Computed values

With optB88-vdW, we obtain for a slab cut parallel to the (100) plane of SrSiAs2O8 (thickness ≈ 12 Å, indices referred to the ordered cell, S substituted for the outermost O) a work function Φ of 6.88 eV.
With DFT-HSE06, we obtain for BaMgCu2 intermetallic (No. 166) (remark: doubtful: it includes the strain energy of another functional's geometry) a ΔHf of -0.07 eV atom⁻¹.
Calculations on cubic CaSiO3 perovskite with DFT-r2SCAN yield an aggregate compressional wave velocity VP of 10.55 km/s, an isotropic aggregate VS of 6.350 km/s and a Debye temperature derived from elastic moduli of 1001 K. Measurements on CaSiO3 (wollastonite, P-1) find a longitudinal speed of sound of 7.48 km/s, a transverse speed of sound of 4.26 km/s and a Debye temperature of 594 K (from elastic constants).
Calculations on the neutral point defect Al_i in YAgAl intermetallic (No. 157) (54-atom cell, chemical potentials of the pure elements) with DFT-PBEsol yield a formation energy E_f of 1.76 eV.
With r²SCAN+D3(BJ), we obtain for RbAg2Cl3 (rubidium silver chloride) (No. 71) a mean atomic volume of 25.9 Å³ per atom.
With r²SCAN+SOC, we obtain for a (010)-oriented surface of BaCuBiSe3 (barium copper bismuth selenide) (No. 11) (6.2 Å slab) a calculated minimum vertical band gap of 0.690 eV.
Calculations on the (110) surface of Sc2IrAl (P4/mmm) (7.0 Å film) with BEEF-vdW yield a surface energy γ of 1.50 J/m².
With r²SCAN+rVV10, we obtain for MoPtPdNi intermetallic (No. 99) an electronic density of states near the Fermi level (within about 0.2 eV) of 0.775 states/eV per atom and a ⟨vF⟩ of 4.354 10⁵ m/s.
With DFT-HSE06, we obtain for the K2PbSeTe (010) surface (No. 11) (11.3 Å slab) an ionization potential (IP) of 4.34 eV.
With DFT-HSE06, we obtain for Al substituting for Zn (next to 1 Ni, 7 Rh and 6 Zn) in Rh2NiZn3 (P-3m1) (1 in 18) an electronic density of states near the Fermi level (within about 0.4 eV) of 0.262 states/eV per atom.
With PBEsol+DMFT, we obtain for the point defect Cu_V in scheelite-type YVO4 (No. 88) (1 of 4 replaced) a largest local d moment surviving at long times in the paramagnet of 0.023 μ_B and a largest instantaneous d-electron local moment of 0.807 μ_B.
Calculations on the point defect In_Sn in La3Ir2PtSn3 intermetallic (No. 157) (1 of 9 replaced) with r²SCAN+SOC (remark: doubtful: it includes the strain energy of another functional's geometry) yield a substitution energy of 0.23 eV.
With MS-B86bl, we obtain for the (010) surface of Ti2NbVO8 (Imm2) (9.8 Å film) a net magnetization of 0.17 Bohr magnetons per atom.
With DFT-PBEsol, we obtain for V2MoNi intermetallic (No. 123) a mean atomic volume of 12.9 Å³ per atom.
Calculations on the point defect La_U in UAs (uranium arsenide) (No. 225) (1 of 16 replaced) with DFT-PBEsol yield a lattice parameter along the a axis of 5.713 angstrom, an avg. dopant–NN distance (6 neighbors) of 2.923 angstrom and a change in cell volume per atom of 1.369 %.
Calculations on ordered Bi2Se0.5Te2.5 (No. 44) with DFT-PBEsol yield an electronic density of states near the Fermi level (within about 0.4 eV) of 0.612 states/eV per atom.
With DFT-r2SCAN, we obtain for a neutral Pt vacancy (next to 3 Ni and 9 Pt) in Pt3Ni (P-6m2) (36-atom cell, Pt-rich) (remark: doubtful: the cells may be in different spin or electronic states, so their differences needn't come from the stated change) a formation energy E_f of 0.73 eV.
With DFT-r2SCAN, we obtain for the neutral point defect Co_Pt in Fe2CoPtB2 (iron cobalt platinum boride) (No. 42) (36-atom cell, chemical potentials of the pure elements) a formation energy E_f of -0.41 eV.
Calculations on CrIr5 intermetallic (No. 123) with DFT-r2SCAN yield a lattice parameter along the a axis of 2.700 angstrom and a c of 11.33 angstrom.
Calculations on Zr2PtGeSi (No. 12) with DFT-r2SCAN yield a B0 of 165 GPa.
With DFT-HSE06, we obtain for Ni substituting for Ti in CaTi2O4 (Cmcm) (1 in 12) (remark: doubtful: the cell isn't fully relaxed) a substitution energy of 0.14 eV.
Calculations on MgBeSi2As3P (No. 1) with optB86b-vdW yield a hole eff. mass (directional harmonic avg.) of 0.294 m0.
Calculations on Ti2ZnSn intermetallic (No. 139) with DFT-HSE06 (remark: doubtful: it includes the strain energy of another functional's geometry) yield a ΔHf of -0.33 eV atom⁻¹.
Calculations on the neutral point defect V_Sn (10-fold site) in AgSn5 intermetallic (No. 69) (Ag-rich case, periodic cell with 24 atoms) with DFT-r2SCAN (remark: doubtful: it relaxed to a cell whose proportions differ from the given one's by over 8%) yield a formation energy E_f of 0.62 eV.
With r²SCAN+D3(BJ), we obtain for C3NH5Br (No. 2) (remark: doubtful) a me* of 2.40 m0.
Calculations on the point defect Ru_Fe in Zr2Nb3Fe intermetallic (No. 166) (1 of 4 replaced) with DFT-r2SCAN yield an electronic density of states near the Fermi level (within about 0.4 eV) of 0.861 states/eV per atom.
Calculations on a slab cut parallel to the (111) plane of Rb2ZrBr6 (rubidium zirconium bromide) (with a thickness of about 12 Å, orientation given in the ordered crystal's own axes) with vdW-DF3-opt1 yield an E_vac − E_CBM of 3.73 eV.
With DFT-PBEsol, we obtain for Al substituting for B (next to 3 N) in B5N4As (Imm2) (1 in 25) a lattice parameter along the a axis of 2.740 angstrom, a unit-cell parameter b of 13.93 angstrom, a c of 3.855 angstrom, an avg. dopant–NN distance (3 neighbors) of 1.817 angstrom and a change in cell volume per atom of 2.753 %.
Calculations on the (11-20) surface of MgTi5 (P-6m2) (8.8 Å film) with DFT-r2SCAN yield an electronic density of states near the Fermi level (within about 0.2 eV) of 1.045 states/eV per atom.
Calculations on α-ThSi2-type SrSi2 with DFT-PBEsol yield an electronic density of states near the Fermi level (within about 0.4 eV) of 0.290 states/eV per atom.
Calculations on a (101)-oriented surface of MgTi2Ga2 intermetallic (No. 127) (9.2 Å slab) with DFT-PBEsol yield a work function Φ of 3.69 eV.
Calculations on V2Ru2Ga intermetallic (No. 63) with HISS yield a calculated band gap of 0.00 eV.